α-cristobalite SiO2(101) with 4.9 single silanols per nm², reaction O-SiH3* + N2O → O-SiH2(OH)* + N2 (oxidant's insertion; following O-H* + SiH3(NiPr2) → O-SiH3* + HNiPr2; the grafted Si is bonded to one O of the surface), 1.63 nm² cell by r2SCAN+rVV10 => d(Si–O) at the TS (bond formed) 2.71 angstrom, d(H–O) at the TS (bond formed) 1.37 angstrom, R(Si-H) in the transition-state geometry, bond broken 1.57 angstrom, R(O-N) in the transition-state geometry, bond broken 1.56 angstrom, lower bound on the magnitude of the imaginary frequency at the transition state 962 cm^-1
a-HfO2 with an OH site density of 6.7 sites/nm², reaction SiH4 → SiH3* + H*, 1.19 nm² cell by r2SCAN+rVV10 (remark: one patch of a glass that a learned potential made; other bonds change too; the saddle covers only part of the step) => d_TS(Si–O) of the bond formed in the reaction 1.70 angstrom, d_TS(H–Hf) of the bond formed in the reaction 1.98 angstrom, Si–H separation at the saddle point for the bond that breaks 1.92 angstrom, lower bound on ν_imag of the transition state 383 cm^-1